{"compound": "SrBiO3", "space_group": "P21/c", "method": "AMSET without the carriers' screening of phonons (r2SCAN's bands fitted to HSE06's, with spin-orbit coupling)", "share of polar phonons in the pure crystal's scattering of holes at 600 K [%]": 97, "ratio of the best axis's peak power factor with holes at 600 K by AMSET to the worst axis's at that doping": 1.4, "peak power factor with holes at 600 K by AMSET along the best axis [μW/(cm K²)]": 12.4, "conductivity with 10¹⁹ holes per cm³ at 600 K by AMSET [S/cm]": 8, "mobility with 10¹⁹ holes per cm³ at 600 K by AMSET [cm²/(V s)]": 5}